DFT results

Crystal & Theory & Remark & Result \\
\hline
one Nb adatom at the A step of Ag(111), the step with a square microfacet & transition-state theory on r2SCAN+rVV10 & this method missed its lab check on barriers; the adatom is metastable, as it's lower once it enters or rearranges the surface; the prefactor is assumed, and may be tenfold off; only a scale, as the barrier is under 3 kT & single-path rate of adatom descent at the step via atomic exchange at 250 °C 8.3e+10 s⁻¹; single-path rate of adatom descent at the step via atomic exchange at 400 °C 1.5e+11 s⁻¹ \\
isolated Fe atom adsorbed at the B-type ledge of Pd(111) (triangular microfacet geometry) & transition-state theory on r2SCAN+rVV10 with PBEsol's prefactor & this method missed its lab check on barriers; the adatom is metastable, as it's lower once it enters or rearranges the surface; the slab's magnetism may be an artefact; the prefactor is assumed, and may be tenfold off; only a scale, as the barrier is under 3 kT & single-path rate of adatom descent at the step via atomic exchange at 100 °C 2.8e+11 s⁻¹; single-path rate of adatom descent at the step via atomic exchange at 250 °C 5.6e+11 s⁻¹; single-path rate of adatom descent at the step via atomic exchange at 400 °C 8.2e+11 s⁻¹ \\